Simulation summary

formula  space group  case  functional  remark  isotropic ¹⁷⁷Hf hyperfine coupling a [MHz]  axial ¹⁷⁷Hf hyperfine coupling b (A∥ = a + 2b) [MHz]
HfO2  Pca21  N on O's site next to interstitial H, charge -1, spin 1/2, on the O site with 3 Hf at a mean 2.10 Å, about C1 symmetry, nucleus: Hf with 7 O at 2.06 to 2.22 Å, 3.54 Å from the atom with the most spin  HSE  hardly checked against measurements for such a metal; this charge is never the stable one; the electron may be partly the host's own; the orbital term is left out, and may be large; the isotropic part lacks core polarization  30.5  -0.95